triclinic Al3Ga5P5As3 (P1), neutral F interstitial, 32-atom supercell, referenced to the pure elements | GGA-PBEsol | E_form -2.45 eV
orthorhombic InYN2 (Pmmm) | GGA-PBEsol | formation enthalpy -0.88 eV per atom
CsSrSbBr6 (P312), neutral Br vacancy, 27-atom cell | vdW-DF-cx | net spin magnetisation per cell 1 μ_B | maximum local spin moment 0.744 μ_B
(1 1 0) tetragonal PtRh2Ru surface (P4mm), film thickness 7.6 Å | GGA-PBEsol | electron work function 5.30 eV
(11-20) rhombohedral NiSrSi2 surface (R3m), film thickness 7.8 Å | HSE03 | electronic DOS in a window of about ±0.2 eV centered on the Fermi energy 0.409 states/eV per atom
orthorhombic SnZrTe4 (Cmc21) | r²SCAN+D3(BJ) | atomic volume 31.9 Å³/atom
Al5Fe6Mn, slab cut parallel to the (010) plane, ≈12-Å-thick layer, film plane {110} in the underlying cubic frame | mBEEF (remark: doubtful) | magnetization M 0.74 μB per atom
monoclinic SnTi2Ca2O8 (C2/m) | SevenNet-0 (machine-learned potential) | min. optical phonon freq. at Γ (imag. as negative) 55.51 cm^-1
tetragonal Zn4CdO5 (I-4), N substituting for O (next to 1 Cd and 3 Zn), substituted fraction x = 1/15 | HSE | calculated largest gap near EF 1.529 eV | calculated HOMO-LUMO gap 1.529 eV | net spin magnetisation per cell 1 μ_B | maximum local spin moment 0.615 μ_B
(11-20) rhombohedral Cu2Ru3TaTi4 surface (R3m), film thickness 6.5 Å | GGA-PBEsol | electron work function 4.41 eV
Ca2CuO3 (Immm), F substituting for O (next to 2 Cu), 1 in 15 | GGA-PBEsol (remark: doubtful: the average over energy may be far from the value at the Fermi level itself, and can even change the other way) | electronic DOS in a window of about ±0.4 eV centered on the Fermi energy 0.153 states/eV per atom
triclinic Al2ZnY8 (P-1), Lu substituting for Y (next to 2 Al, 10 Y and 1 Zn), substituted fraction x = 1/24 | r²SCAN | lattice parameter a 5.086 Å | b lattice parameter 6.732 Å | lattice constant c 9.573 Å | avg. dopant–NN distance (13 neighbors) 3.507 Å | relative change in mean atomic volume -0.521 %